When a neutral Au-site vacancy (V_{Au}) (10-fold site) in AgAu₅Sb (P4/mmm) (28-atom simulation cell) is calculated with HISS, the mean density of states in a window of roughly ±0.4 eV centred on E_F is 0.295 states/eV per atom.
When NiRu₃W₂ (P1) is calculated with DFT-HSE06, the mean density of states in a window of roughly ±0.4 eV centred on E_F is 0.737 states/eV per atom.
When Fe substituting for Co (Fe_{Co}) in Co₃Rh (P6₃/mmc) (on 1 of 18 sublattice sites) is calculated with DFT-PBEsol, the mean density of states in a window of roughly ±0.4 eV centred on E_F is 1.258 states/eV per atom, the near-E_F spin polarization is -8.16 %, the total magnetic moment per cell is 33.74 Bohr magnetons and the highest spin moment of any atom is 2.506 Bohr magnetons.
We ran DFT-PBEsol on NiCoGe₄ (Fmmm) and found that its mean density of states in a window of roughly ±0.4 eV centred on E_F is 0.394 states/eV per atom.
We ran r²SCAN+SOC on V₃Ta₂Hf₂C₇ (R3m) and found that its mean density of states in a window of roughly ±0.4 eV centred on E_F is 0.358 states/eV per atom.
When In₃AgAuPdY₃ (P3) is calculated with rev-vdW-DF2, the mean density of states in a window of roughly ±0.4 eV centred on E_F is 0.466 states/eV per atom.
We ran DFT-HSE06 on a neutral In vacancy (site 1 of 2) in Pd3InAs (P1) (30-atom cell) and found that its mean density of states in a window of roughly ±0.4 eV centred on E_F is 0.326 states/eV per atom.
When a neutral Pt vacancy in Pt2AgGa2 (P4/mbm) (30-atom cell) is calculated with DFT-HSE06, the mean density of states in a window of roughly ±0.4 eV centred on E_F is 0.198 states/eV per atom.
We ran DFT (LDA) on Al₈IrHf₂ (P4/mmm) and found that its mean density of states in a window of roughly ±0.4 eV centred on E_F is 0.373 states/eV per atom.
We ran DFT-r2SCAN on a neutral Zn-site vacancy (V_{Zn}) (4-fold site) in Al₄Zn₃La₂Mg (P4̄m2) (30-atom simulation cell) and found that its mean density of states in a window of roughly ±0.4 eV centred on E_F is 0.395 states/eV per atom.
We ran HSE12s on Pt substituting for Cu in Ti2CuSn (P4/mmm) (1 in 8) and found that its mean density of states in a window of roughly ±0.4 eV centred on E_F is 0.727 states/eV per atom.
We ran AM05 on Be12Au (I4/mmm) and found that its mean density of states in a window of roughly ±0.4 eV centred on E_F is 0.238 states/eV per atom.
When Al substituting for Ga (Al_{Ga}) (next to 3 P) in Ga₃B₂P₃Sb₂ (R3m) (doped with 8.33% aluminum) is calculated with DFT-r2SCAN (remark: doubtful: differences from other cells or methods may come from unequal k-meshes, smearings or other settings), the mean density of states in a window of roughly ±0.4 eV centred on E_F is 0.102 states/eV per atom.
We ran DFT-HSE06 on neutral C in an interstitial position (Cᵢ) in Al₇Cu₂Y₂Ca (C2/m) (36-atom simulation cell) and found that its mean density of states in a window of roughly ±0.4 eV centred on E_F is 0.276 states/eV per atom.
When In₂CrSe₄ (Imma) is calculated with DFT-r2SCAN, the mean density of states in a window of roughly ±0.4 eV centred on E_F is 0.290 states/eV per atom, the near-E_F spin polarization is 44.07 % and the highest spin moment of any atom is 3.524 Bohr magnetons.
We ran DFT-r2SCAN on a neutral native O interstitial (Oᵢ) in uraninite (uranium dioxide) (24-atom simulation cell) (remark: doubtful: the cell isn't fully relaxed) and found that its mean density of states in a window of roughly ±0.4 eV centred on E_F is 0.848 states/eV per atom, its near-E_F spin polarization is 99.63 %, its total magnetic moment per cell is 14 Bohr magnetons and its highest spin moment of any atom is 1.977 Bohr magnetons.
We ran DFT-HSE06 on a neutral vanadium-on-Cr antisite defect (site 3 of 3) in Cr₅V₃ (Cmmm) (32-atom simulation cell) and found that its mean density of states in a window of roughly ±0.4 eV centred on E_F is 0.612 states/eV per atom.
We ran DFT (LDA) on Ni substituting for Zn in CaZnIn (P31m) (1 in 9) and found that its mean density of states in a window of roughly ±0.4 eV centred on E_F is 0.608 states/eV per atom.
When a neutral native Ir interstitial (Irᵢ) in Ir₇Y₄Ge₆ (Im3̄m) (34-atom simulation cell) is calculated with DFT-PBEsol, the mean density of states in a window of roughly ±0.4 eV centred on E_F is 0.380 states/eV per atom.
When a neutral Y-on-Pt antisite in YPt2Cu (P4/mmm) (32-atom cell) is calculated with DFT-PBEsol, the mean density of states in a window of roughly ±0.4 eV centred on E_F is 0.292 states/eV per atom.
We ran r²SCAN+SOC on Ru₂W (C2/c) and found that its mean density of states in a window of roughly ±0.4 eV centred on E_F is 0.757 states/eV per atom.
When TaW₂VS₈ (P3m1) is calculated with r²SCAN+D3(BJ), the mean density of states in a window of roughly ±0.4 eV centred on E_F is 0.222 states/eV per atom, the near-E_F spin polarization is -24.24 % and the highest spin moment of any atom is 0.980 Bohr magnetons.
When Cd substituting for In (Cd_{In}) (site 3 of 3) in In₆Ni (P4/mmm) (on 1 of 24 sublattice sites) is calculated with DFT-r2SCAN, the mean density of states in a window of roughly ±0.4 eV centred on E_F is 0.478 states/eV per atom.
When Cd substituting for In in ZrNi4In (F-43m) (1 in 4) is calculated with rev-vdW-DF2, the mean density of states in a window of roughly ±0.4 eV centred on E_F is 0.811 states/eV per atom.